First-principles data

HSE06 on r2SCAN geometries gives Ga interstitial in a-In2O3 (midgap Fermi level) (remark: not checked against measurements; a learned potential made the glass) a stable charge state q of 3 e. HSE06 on r2SCAN geometries gives interstitial Fe at the full screw dislocation core in cubic Si in Fd-3m (Burgers vector 1/2⟨110⟩, line along ⟨110⟩, core structure: glide set, reconstructed with a double period, one defect per 15.4 Å of line) (remark: not checked against measurements) a most stable charge state at the dislocation core with the Fermi level at mid-gap of 0.00 e, a most stable charge state in the bulk with the Fermi level at mid-gap of 1 e, a Fermi level above the bulk VBM at which the defect at the core changes between charge states +1 and 0 of 0.44 eV and a charge transition level ε(+1/0) in the bulk, relative to the VBM of 0.75 eV. DD-PBE0 on r2SCAN geometries gives an added Cs atom in a-SiN:H (H content 20 at.%) (midgap Fermi level) (remark: not checked against measurements; the glass is a bond-switching model; the guest binds to a flaw of the glass in some cells) a stable charge state q of 1 e. HSE06 on r2SCAN geometries gives V_C at the C core of the basal-plane 30° Shockley partial in hexagonal SiC in P63mc (4H polytype, Burgers vector 1/3⟨1-100⟩, line along ⟨11-20⟩, glide plane (0001), core structure: glide set, with its core atoms paired along the line, one defect per 12.3 Å of line) (remark: not checked against measurements) a most stable charge state at the dislocation core with the Fermi level at mid-gap of 0.00 e, a most stable charge state in the bulk with the Fermi level at mid-gap of 2 e, a Fermi level above the bulk VBM at which the defect at the core changes between charge states +1 and 0 of 1.26 eV, a charge transition level ε(+2/+1) in the bulk, relative to the VBM of 1.67 eV, a charge transition level ε(+1/0) in the bulk, relative to the VBM of 1.73 eV and a charge transition level ε(0/-1) in the bulk, relative to the VBM of 2.73 eV. r2SCAN meta-GGA predicts that an extra Na atom in amorphous SiOₓ with x = 1.75 (Fermi level at mid-gap) (remark: not checked against measurements; the glass is a bond-switching model) has a stable charge state q of 1 e. HSE06 on r2SCAN geometries gives Si on As's site at the Ga core of the 30° Shockley partial in GaAs in F-43m (Burgers vector 1/6⟨112⟩, line along ⟨110⟩, glide plane (111), core structure: glide set, with its core atoms paired along the line, one defect per 16.0 Å of line) (remark: not checked against measurements) a most stable charge state at the dislocation core with the Fermi level at mid-gap of 1 e and a most stable charge state in the bulk with the Fermi level at mid-gap of -1 e. r2SCAN meta-GGA predicts that Be interstitial in a-Al2O3 (midgap Fermi level) (remark: not checked against measurements; a learned potential made the glass) has a stable charge state q of 2 e. DD-PBE0 on r2SCAN geometries predicts that an extra Sb atom in fluorosilicate glass (SiOF) with 7% F (Fermi level at mid-gap) (remark: not checked against measurements; the glass is a bond-switching model) has a stable charge state q of 1 e.